Task: estimate the DFT-r2SCAN result for the Mo2NbW(110) surface (space group F-43m, #216) (6.7 Å film).
Answer: mean NN distance 2.694 angstrom, z_max − z_min of the slab's atomic positions 4.559 angstrom and minimum nearest-neighbour distance 2.671 angstrom

Task: estimate the DFT-r2SCAN result for the CoRh(110) surface (space group I4_1/amd, #141) (7.7 Å film).
Answer: mean NN distance 2.486 angstrom, z_max − z_min of the slab's atomic positions 6.208 angstrom and minimum nearest-neighbour distance 2.438 angstrom

Q: What does DFT-r2SCAN give for the AsCaPt(11-20) surface (space group P-6m2, #187) (10.5 Å film)?
A: The mean NN distance is 2.612 angstrom, the z_max − z_min of the slab's atomic positions is 8.955 angstrom and the minimum nearest-neighbour distance is 2.395 angstrom.

Task: estimate the DFT-PBEsol result for the Fe5Si4W(110) surface (space group P4/mmm, #123) (3.8 Å film).
Answer: mean NN distance 2.354 angstrom, z_max − z_min of the slab's atomic positions 2.362 angstrom and minimum nearest-neighbour distance 2.322 angstrom

Q: What does DFT-r2SCAN give for the Al3Ca3NiSi2(10-10) surface (space group P-62m, #189) (5.9 Å film)?
A: The mean NN distance is 2.737 angstrom, the z_max − z_min of the slab's atomic positions is 5.145 angstrom and the minimum nearest-neighbour distance is 2.638 angstrom.

Q: What does DFT-r2SCAN give for the Au3Cu2In(010) surface (space group Cmmm, #65) (6.5 Å film)?
A: The mean NN distance is 2.654 angstrom, the z_max − z_min of the slab's atomic positions is 5.017 angstrom and the minimum nearest-neighbour distance is 2.583 angstrom.

Task: estimate the DFT-PBEsol result for the (001) surface of GdP (space group Fm-3m) (11.3 Å film).
Answer: mean NN distance 2.794 angstrom, z_max − z_min of the slab's atomic positions 8.539 angstrom and minimum nearest-neighbour distance 2.760 angstrom

Task: estimate the DFT-HSE06 result for the Be2Te3Zn(010) surface (space group Cc, #9) (18.3 Å film).
Answer: mean NN distance 2.453 angstrom, z_max − z_min of the slab's atomic positions 16.70 angstrom and minimum nearest-neighbour distance 2.358 angstrom

Q: What does DFT-HSE06 give for the AgLuTe2(11-20) surface (space group P-3m1, #164) (10.6 Å film)?
A: The mean NN distance is 2.895 angstrom, the z_max − z_min of the slab's atomic positions is 9.272 angstrom and the minimum nearest-neighbour distance is 2.792 angstrom.

Q: What does HSE06+D3 give for a nanosheet of ordered HfS1.5Se0.5 (space group Pm, #6) (2 layers)?
A: The mean NN distance is 2.548 angstrom, the height difference Δz between the highest and lowest atoms is 9.250 angstrom and the average layer spacing d_avg is 6.182 angstrom.

Q: What does DFT-r2SCAN give for the CdHg2Se2Te(110) surface (space group Cmc2_1, #36) (13.2 Å film)?
A: The mean NN distance is 2.663 angstrom, the z_max − z_min of the slab's atomic positions is 11.65 angstrom and the minimum nearest-neighbour distance is 2.595 angstrom.

Q: What does DFT-PBEsol give for the (110) surface of InTeS (space group Cmcm) (11.3 Å film)?
A: The mean NN distance is 2.640 angstrom, the z_max − z_min of the slab's atomic positions is 10.53 angstrom and the minimum nearest-neighbour distance is 2.482 angstrom.

Task: estimate the DFT-r2SCAN result for the PtSiY2(010) surface (space group Amm2, #38) (9.9 Å film).
Answer: mean NN distance 2.732 angstrom, z_max − z_min of the slab's atomic positions 8.191 angstrom and minimum nearest-neighbour distance 2.379 angstrom

Q: What does DFT-r2SCAN give for the ordered Hg0.5Zn0.5S0.5Se0.5(11-20) surface (space group R3m, #160) (6.0 Å film)?
A: The mean NN distance is 2.388 angstrom, the z_max − z_min of the slab's atomic positions is 4.753 angstrom and the minimum nearest-neighbour distance is 2.289 angstrom.

Task: estimate the DFT-r2SCAN result for the BRu3(110) surface (space group Cmcm, #63) (10.6 Å film).
Answer: mean NN distance 2.105 angstrom, z_max − z_min of the slab's atomic positions 9.676 angstrom and minimum nearest-neighbour distance 2.021 angstrom

Task: estimate the DFT-HSE06 result for the (001) surface of K2Pd3Te4 (space group Fmmm) (20.2 Å film).
Answer: mean NN distance 2.877 angstrom, z_max − z_min of the slab's atomic positions 17.64 angstrom and minimum nearest-neighbour distance 2.612 angstrom

Q: What does r2SCAN+rVV10 give for a nanosheet of MnTe6Ti2 (space group C2/m, #12) (2 layers)?
A: The mean NN distance is 2.732 angstrom, the height difference Δz between the highest and lowest atoms is 10.15 angstrom and the average layer spacing d_avg is 6.642 angstrom.

Q: What does DFT-r2SCAN give for the (11-20) surface of CsBrF6 (space group R-3m) (5.8 Å film)?
A: The mean NN distance is 2.032 angstrom, the z_max − z_min of the slab's atomic positions is 5.639 angstrom and the minimum nearest-neighbour distance is 1.857 angstrom.

Q: What does DFT-r2SCAN give for the (10-10) surface of Y2PdAs2 (space group P63mc) (7.4 Å film)?
A: The mean NN distance is 2.684 angstrom, the z_max − z_min of the slab's atomic positions is 5.829 angstrom and the minimum nearest-neighbour distance is 2.435 angstrom.

Q: What does DFT-PBEsol give for the AuSiY(001) surface (space group Pnma, #62) (7.7 Å film)?
A: The mean NN distance is 2.685 angstrom, the z_max − z_min of the slab's atomic positions is 6.549 angstrom and the minimum nearest-neighbour distance is 2.526 angstrom.

Task: estimate the DFT-HSE06 result for the ordered Ga0.5Al0.5P0.75As0.25(11-20) surface (space group P3m1, #156) (9.7 Å film).
Answer: mean NN distance 2.349 angstrom, z_max − z_min of the slab's atomic positions 8.441 angstrom and minimum nearest-neighbour distance 2.293 angstrom

Q: What does DFT-r2SCAN give for the ordered Cd0.8Hg0.2O(100) surface (space group C2/m, #12) (4.8 Å film)?
A: The mean NN distance is 2.079 angstrom, the z_max − z_min of the slab's atomic positions is 4.089 angstrom and the minimum nearest-neighbour distance is 2.008 angstrom.

Q: What does DFT-r2SCAN give for the CuSr2(101) surface (space group I4/mcm, #140) (10.3 Å film)?
A: The mean NN distance is 2.896 angstrom, the z_max − z_min of the slab's atomic positions is 8.762 angstrom and the minimum nearest-neighbour distance is 2.444 angstrom.

Q: What does DFT-HSE06 give for the (11-20) surface of LaZnPS (space group R-3m) (10.8 Å film)?
A: The mean NN distance is 2.553 angstrom, the z_max − z_min of the slab's atomic positions is 9.715 angstrom and the minimum nearest-neighbour distance is 2.356 angstrom.

Task: estimate the DFT-r2SCAN result for the CuGaSr2(11-20) surface (space group R3m, #160) (6.5 Å film).
Answer: mean NN distance 2.777 angstrom, z_max − z_min of the slab's atomic positions 4.327 angstrom and minimum nearest-neighbour distance 2.403 angstrom

Task: estimate the DFT-r2SCAN result for the MnMo5Nb6(001) surface (space group Immm, #71) (13.4 Å film).
Answer: mean NN distance 2.703 angstrom, z_max − z_min of the slab's atomic positions 11.18 angstrom and minimum nearest-neighbour distance 2.644 angstrom

Q: What does DFT-r2SCAN give for the MgPbSSe(11-20) surface (space group P-6m2, #187) (7.9 Å film)?
A: The mean NN distance is 2.642 angstrom, the z_max − z_min of the slab's atomic positions is 6.638 angstrom and the minimum nearest-neighbour distance is 2.506 angstrom.

Q: What does DFT-HSE06 give for the (11-20) surface of BeCd2ZnS4 (space group R3m) (9.6 Å film)?
A: The mean NN distance is 2.290 angstrom, the z_max − z_min of the slab's atomic positions is 8.728 angstrom and the minimum nearest-neighbour distance is 2.023 angstrom.

Task: estimate the DFT-r2SCAN result for the ordered In0.8Ga0.2As0.2Sb0.8(100) surface (space group Imm2, #44) (9.0 Å film).
Answer: mean NN distance 2.720 angstrom, z_max − z_min of the slab's atomic positions 7.711 angstrom and minimum nearest-neighbour distance 2.611 angstrom

Task: estimate the rVV10 result for a sheet of InSb3S2Te4 (space group P1) (2 layers).
Answer: mean NN distance 2.750 angstrom, height difference Δz between the highest and lowest atoms 17.59 angstrom and average layer spacing d_avg 10.03 angstrom

Task: estimate the DFT-r2SCAN result for the (10-10) surface of Mg3PtGa3Ge2 (space group P-62m) (11.7 Å film).
Answer: mean NN distance 2.598 angstrom, z_max − z_min of the slab's atomic positions 10.19 angstrom and minimum nearest-neighbour distance 2.507 angstrom

Task: estimate the DFT-r2SCAN result for the Ni5V(110) surface (space group C2/m, #12) (6.3 Å film).
Answer: mean NN distance 2.393 angstrom, z_max − z_min of the slab's atomic positions 5.059 angstrom and minimum nearest-neighbour distance 2.367 angstrom